Calculated properties

Compound; Space group; experiment; Method; Result
monoclinic KPtTe2; No. 12; -; r2SCAN+rVV10; "density 6.81 g/cm³; energy above competing phases 52 meV/atom; cohesive energy 3.70 eV/atom"
tetragonal MnScO4; No. 88; -; r2SCAN meta-GGA; "density 4.42 g/cm³; energy above competing phases 177 meV/atom; cohesive energy 5.56 eV/atom"
triclinic CrO2(OH); No. 1; -; r2SCAN meta-GGA; "density 3.06 g/cm³; cohesive energy 4.43 eV/atom"
Sr2CaBr6; Pnnm; -; r2SCAN meta-GGA; "density 3.52 g/cm³; energy above competing phases 23 meV/atom; cohesive energy 3.88 eV/atom"
Li2Ni12P7; P-6; -; r2SCAN meta-GGA; "density 6.39 g/cm³; energy above competing phases -16 meV/atom; cohesive energy 4.55 eV/atom; states at Fermi level 0.52 per eV per atom"
NaFe2O3; P-3m1; -; r2SCAN+rVV10; "density 4.94 g/cm³; energy above competing phases 56 meV/atom; cohesive energy 4.89 eV/atom; states at Fermi level 0.34 per eV per atom"
orthorhombic Na2CuAs; No. 63; -; r2SCAN+rVV10; "density 3.76 g/cm³; energy above competing phases -28 meV/atom; cohesive energy 2.81 eV/atom"
triclinic Li2MnO2; No. 1; -; r2SCAN+rVV10; "density 3.31 g/cm³; cohesive energy 4.42 eV/atom"
orthorhombic CsNbB2O6; No. 31; -; r2SCAN+rVV10; "density 3.94 g/cm³; energy above competing phases -5 meV/atom; cohesive energy 6.47 eV/atom"
Sr3Ge2O4Se3; R3m; density = 4.6 g/cm³ (trigonal, calculated from X-ray cell); r2SCAN+rVV10; "density 4.66 g/cm³; energy above competing phases 3 meV/atom; cohesive energy 4.94 eV/atom"
orthorhombic Li2CdSnS4; No. 31; -; r2SCAN+rVV10; "density 3.45 g/cm³; energy above competing phases -12 meV/atom; cohesive energy 3.55 eV/atom"
K2NiO2; I4/mmm; -; r2SCAN meta-GGA; "density 2.86 g/cm³; energy above competing phases -29 meV/atom; cohesive energy 3.74 eV/atom"